Computed values

When germanium at the nitrogen position (site 1 of 2) in alpha-SrCN₂ (space group Pnma) (1 in 16) is calculated with DFT (r2SCAN), the total spin magnetic moment of the cell is 1 μ_B and the largest atomic spin magnetic moment is 0.105 μ_B.

We ran r2SCAN+rVV10 on V substituting for Zr in ZrMoO4 (space group I41/amd) (1 in 4) and found that its total spin magnetic moment of the cell is 9 μ_B and its largest atomic spin magnetic moment is 1.605 μ_B.

When Ge substituting for Al (site 2 of 2) in InAlSb2 (space group R3m) (1 in 8) is calculated with r2SCAN+rVV10 (remark: doubtful), the total spin magnetic moment of the cell is 0.333 μ_B and the largest atomic spin magnetic moment is 0.051 μ_B.

We ran DFT (PBEsol) on B substituting for C in MgCN2 (space group P63/mmc) (12.5% B) (remark: doubtful) and found that its total spin magnetic moment of the cell is 0.318 μ_B and its largest atomic spin magnetic moment is 0.058 μ_B.

We ran DFT (r2SCAN) on antimony at the sulfur position (site 2 of 3) in wurtz-stannite MgCu₂SiS₄ (1 in 16) and found that its total spin magnetic moment of the cell is 1 μ_B and its largest atomic spin magnetic moment is 0.180 μ_B.

When indium at the molybdenum position in epsilon-MoO₃ (1 in 8) is calculated with r2SCAN+rVV10, the total spin magnetic moment of the cell is 3 μ_B and the largest atomic spin magnetic moment is 1.518 μ_B.

We ran DFT (LDA) on magnesium at the zirconium position in ZrS₃ (space group P2₁/m) (1 in 8) and found that its total spin magnetic moment of the cell is 2 μ_B and its largest atomic spin magnetic moment is 0.428 μ_B.

We ran LAK on S substituting for Br in CsRbBrI (space group P4/mmm) (1 in 8) and found that its total spin magnetic moment of the cell is 1 μ_B and its largest atomic spin magnetic moment is 0.527 μ_B.

When neutral oxygen at an interstitial site in Cs₂InCrBr₆ (space group Fm3̄m) (30-atom cell) is calculated with r2SCAN+rVV10 (remark: not the ground state), the total spin magnetic moment of the cell is 11 μ_B and the largest atomic spin magnetic moment is 3.643 μ_B.

When gold at the vanadium position in Ca₃V₂O₈ (space group C2/m) (1 in 8) is calculated with DFT (r2SCAN), the total spin magnetic moment of the cell is 2 μ_B and the largest atomic spin magnetic moment is 0.540 μ_B.

We ran DFT (r2SCAN) on Bi substituting for Mo (site 2 of 3) in Mo3S5Se (space group P3m1) (1 in 12) and found that its total spin magnetic moment of the cell is 0.992 μ_B and its largest atomic spin magnetic moment is 0.235 μ_B.

We ran DFT (PBEsol) on the neutral silver self-interstitial in KAgRuCl₆ (space group P312) (27-atom cell) and found that its total spin magnetic moment of the cell is 5 μ_B and its largest atomic spin magnetic moment is 0.947 μ_B.

We ran r2SCAN+rVV10 on oxygen at the fluorine position in SrHF (space group P4/nmm) (1 in 8) and found that its total spin magnetic moment of the cell is 0.969 μ_B and its largest atomic spin magnetic moment is 0.156 μ_B.

We ran SOGGA on the neutral oxygen self-interstitial in FeAs₂O (space group Pmc2₁) (32-atom cell) (remark: doubtful) and found that its total spin magnetic moment of the cell is 0.113 μ_B and its largest atomic spin magnetic moment is 3.288 μ_B.

When a neutral Co interstitial in HgCoC4N4S4 (space group C2) (28-atom cell) is calculated with mBEEF, the total spin magnetic moment of the cell is 7.001 μ_B and the largest atomic spin magnetic moment is 2.595 μ_B.

When iron at the germanium position in GeS₂ (space group P4₂/nmc) (1 in 8) is calculated with MS1 (remark: doubtful: the moment doesn't fit the electron count, so bands are partly filled on this k-mesh), the total spin magnetic moment of the cell is 4.221 μ_B and the largest atomic spin magnetic moment is 3.461 μ_B.

When a neutral Zn vacancy (site 1 of 5) in MgZn5SSe5 (space group Cm) (36-atom cell) is calculated with r2SCAN+D3(BJ) (remark: doubtful: the moment doesn't fit the electron count, so bands are partly filled on this k-mesh), the total spin magnetic moment of the cell is 0.979 μ_B and the largest atomic spin magnetic moment is 0.141 μ_B.

We ran DFT (LDA) on tungsten at the zirconium position in t-ZrO₂ (1 in 8) and found that its total spin magnetic moment of the cell is 2 μ_B and its largest atomic spin magnetic moment is 1.331 μ_B.

We ran DFT (r2SCAN) on gallium at the silicon position (site 1 of 2) in δ′-SrSiO₃ (1 in 8) and found that its total spin magnetic moment of the cell is 1 μ_B and its largest atomic spin magnetic moment is 0.545 μ_B.

We ran r2SCAN+rVV10 on neutral oxygen at an interstitial site in Pt₃Ni₅ (space group Cmmm) (32-atom cell) (remark: doubtful) and found that its total spin magnetic moment of the cell is 22.44 μ_B.

We ran PBEsol+D3(BJ) on a neutral phosphorus-on-indium antisite defect (site 2 of 3) in ordered In₀.₇₅Ga₀.₂₅P (space group I2₁2₁2₁) (32-atom cell) (remark: doubtful) and found that its total spin magnetic moment of the cell is 0.002 μ_B.

When mercury at the copper position in elpasolite K₂NaCuF₆ (1 in 4) is calculated with optB88-vdW, the total spin magnetic moment of the cell is 7 μ_B and the largest atomic spin magnetic moment is 1.045 μ_B.

When a neutral copper vacancy in PdCuGaO₄ (space group Imma) (28-atom cell) is calculated with DFT (r2SCAN), the total spin magnetic moment of the cell is 1 μ_B and the largest atomic spin magnetic moment is 0.374 μ_B.

When Tc substituting for Re in NiRe2O8 (space group P-3m1) (1 in 6) is calculated with DFT (r2SCAN), the total spin magnetic moment of the cell is 6 μ_B and the largest atomic spin magnetic moment is 1.702 μ_B.